Computed values

PBEsol ΔSCF on r2SCAN+rVV10 geometries predicts that a surface Al atom (bonded to 3 N, and to N of the adsorbate; level with the adsorbate-free surface's top heavy atom; one of 2 alike) beside intact adsorbed SiMe2(NMe2)2 on clean AlN(101̄0) surface (surface concentration Γ = 1.08 nm⁻²) (remark: its lab check passed, but had no case like this; its calibration, in a metal, may not carry over; at best metastable, as a reacted form is lower) has a core-level Al 2p3/2 binding energy (from the vacuum level of the adsorbate-free surface, calibrated to one measured line) of 77.89 eV.

PBEsol ΔSCF on r2SCAN+rVV10 geometries gives a surface Al atom (bonded to 4 O, and to Si of the adsorbate; 1.4 Å below the adsorbate-free surface's top heavy atom) beside reacted SiH2 (turned into H3OSi (with OH from the slab, on Al)) on amorphous Al₂O₃ surface with OH at an areal density of 7.2 nm⁻² (surface concentration Γ = 0.90 nm⁻²) (remark: its lab check passed, but had no case like this; one small patch, and a learned potential made the glass; the surface is metastable, as it has a lower form; its calibration, in a metal, may not carry over; other products may be lower) a core-level Al 2p3/2 binding energy (from the vacuum level of the adsorbate-free surface, calibrated to one measured line) of 79.03 eV.

RPBE ΔSCF on r2SCAN+rVV10 geometries gives a surface Al atom (bonded to 6 Ru and 3 Al, and to 2 C of the adsorbate; 0.1 Å below the adsorbate-free surface's top heavy atom) beside intact adsorbed (benzene)(1,3-cyclohexadiene)ruthenium on bare RuAl(110) (coverage 1.00 per nm²) (remark: its lab check passed, but had no case like this; partly dissociated, with a bond stretched by over 18%; its calibration, in a metal, may not carry over; at best metastable, as a reacted form is lower) a core-level Al 2p3/2 binding energy (from the Fermi level, calibrated to one measured line) of 72.21 eV.

PBEsol ΔSCF on r2SCAN+rVV10 geometries predicts that a surface Al atom (bonded to 6 Ni and 3 Al, and to O of the adsorbate; 0.1 Å above the adsorbate-free surface's top heavy atom) beside reacted W(CO)6 (split into C5O5W (on Al and Ni) and CO (on Ni)) on clean NiAl(110) surface (surface concentration Γ = 1.08 nm⁻²) (remark: its lab check passed, but had no case like this; its calibration, in a metal, may not carry over; other products may be lower) has a core-level Al 2p3/2 binding energy (from the Fermi level, calibrated to one measured line) of 72.93 eV.

r2SCAN ΔSCF on r2SCAN+rVV10 geometries gives an Al atom (bonded to 2 C, and to O of the surface) of intact adsorbed AlMe3 on surface of dried amorphous SiO₂, with exposed Si atoms under strain and 1.4 free OH per square nanometre (surface concentration Γ = 0.69 nm⁻²) (remark: its lab check passed, but had no case like this; one small patch, and a learned potential made the glass; the surface is metastable, as it has a lower form; partly dissociated, with a bond stretched by over 18%; its calibration, in a metal, may not carry over; at best metastable, as a reacted form is lower) a core-level Al 2p3/2 binding energy (from the vacuum level of the adsorbate-free surface, calibrated to one measured line) of 80.25 eV.

PBEsol ΔSCF on r2SCAN+rVV10 geometries predicts that a surface Al atom (bonded to 9 Al, and to O of the adsorbate; 0.2 Å above the adsorbate-free surface's top heavy atom; one of 3 alike) beside intact adsorbed O3 on uncovered (111) face of aluminum (surface concentration Γ = 0.91 nm⁻²) (remark: its lab check passed, but had no case like this; at best metastable, as a reacted form is lower) has a core-level Al 2p3/2 binding energy (from the Fermi level, calibrated to one measured line) of 72.82 eV and a core-level Al 2p3/2 binding-energy shift (relative to the substrate's own line) of 0.18 eV.